Computed values

Compound, Space group, Theory, Result
monoclinic Li3Ga3SSe5, Cm, BEEF-vdW, density of electronic states g(E) within roughly 0.4 eV on either side of the Fermi level 0.461 states/eV per atom
YZn2Ge, Amm2, LDA, density of electronic states g(E) within roughly 0.2 eV on either side of the Fermi level 0.350 states/eV per atom